DFT results

DFT-r2SCAN predicts that a Zn atom (with a share of the trapped electrons; neighbours O at 2.00, 2.02 and 2.05 Å; nearest metal Zn at 2.51 Å; 1.75 Å from the defect) at an O vacancy (charge 0; the missing O was bonded to 1 Ga and 3 Zn; nearest metals Zn at 1.7 Å, Zn at 1.8 Å, Ga at 1.8 Å, Zn at 2.6 Å and In at 3.4 Å) in amorphous InGaZnO4 (remark: a learned potential made the glass) has a change in s-orbital occupation in the atomic sphere relative to the same atom in the defect-free structure of 0.05.